{"compound": "β-silicon nitride", "space_group": "P6_3/m, #176", "system": "Pd_Si center, charge 0, spin 1, about C1 symmetry, nucleus: Pd with 4 N at 1.88 to 2.05 Å, part of the defect and with the most spin", "method": "r²SCAN on HSE06 geometries", "remark": "transition-metal guests' couplings missed their lab check; the ground state is unsure; the orbital term is left out, and may be large", "b(¹⁰⁵Pd) [A∥ = a + 2b] [MHz]": 13.2}
{"compound": "monoclinic hafnium oxide", "system": "Pd_Hf center, charge +1, spin 1/2, about C1 symmetry, nucleus: Pd with 6 O at 1.94 to 2.11 Å, part of the defect, 2.01 Å from the atom with the most spin", "method": "PBEsol on HSE06 geometries", "remark": "transition-metal guests' couplings missed their lab check; the orbital term is left out, and may be large", "b(¹⁰⁵Pd) [A∥ = a + 2b] [MHz]": 8.83}